First-principles data

Pd$_{2}$FeTi (space group I4/mmm) | PBEsol | volume per atom 13.9 Å^3/atom